First-principles data

| formula | symmetry | functional | remark | result |
|---|---|---|---|---|
| Cr3MoRu2 | R-3m | PBEsol | - | density of states within about 0.4 eV of the Fermi energy 0.801 states/eV per atom; arithmetic mean of the Voigt and Reuss shear moduli 125.1 GPa; Young's modulus (Voigt–Reuss–Hill average) 327.3 GPa; highest phonon frequency at q = 0 for the cell used in the calculation 429.5 cm-1; mixing enthalpy with respect to Fd-3m Cr2Ru and Fd-3m Mo2Ru 25.49 meV atom⁻¹; VRH Poisson's ratio 0.308 |
| Gd2YAg2Al | I4mm | r2SCAN | - | density of states within about 0.4 eV of the Fermi energy 0.683 states/eV per atom; spin polarisation of the electronic states near the Fermi level 20.45 %; highest phonon frequency at q = 0 for the cell used in the calculation 244.7 cm-1; largest single-site spin moment (m_max) 7.330 μB; mixing enthalpy with respect to P4/mmm Y3Ag2Al and P4/mmm Gd3Ag2Al 2.708 meV atom⁻¹ |
| PdNi2 | Fmmm | r2SCAN | - | density of states within about 0.4 eV of the Fermi energy 1.073 states/eV per atom; spin polarisation of the electronic states near the Fermi level -70.17 %; highest phonon frequency at q = 0 for the cell used in the calculation 268.2 cm-1; largest single-site spin moment (m_max) 0.854 μB |
| Hf2CrIn | Cmmm | r2SCAN+rVV10 | - | density of states within about 0.4 eV of the Fermi energy 0.618 states/eV per atom |
| CoCu4 | C2/m | PBEsol | - | density of states within about 0.4 eV of the Fermi energy 0.586 states/eV per atom; spin polarisation of the electronic states near the Fermi level -43.01 %; largest single-site spin moment (m_max) 1.547 μB |
| Cs2CoRhS4 | Imm2 | PBEsol | - | density of states within about 0.4 eV of the Fermi energy 0.670 states/eV per atom; spin polarisation of the electronic states near the Fermi level -1.99 %; highest phonon frequency at q = 0 for the cell used in the calculation 412.4 cm-1; largest single-site spin moment (m_max) 0.482 μB |
| HfPd2Al | P4/mmm | LDA (VWN) | - | density of states within about 0.4 eV of the Fermi energy 0.634 states/eV per atom |
| TaTe | P-6m2 | r2SCAN | - | density of states within about 0.4 eV of the Fermi energy 0.647 states/eV per atom; highest phonon frequency at q = 0 for the cell used in the calculation 201.3 cm-1 |
| HfRh | P21/m | HSE06 | doubtful | density of states within about 0.4 eV of the Fermi energy 0.472 states/eV per atom; highest phonon frequency at q = 0 for the cell used in the calculation 196.9 cm-1 |
| InTaTe4 | P2/c | HSE06 | - | density of states within about 0.4 eV of the Fermi energy 0.250 states/eV per atom |
| Pt2Si | I4/mmm | TPSS | - | density of states within about 0.4 eV of the Fermi energy 0.274 states/eV per atom |
| TiPd3 | I4/mmm | OFR2 | - | density of states within about 0.4 eV of the Fermi energy 0.620 states/eV per atom |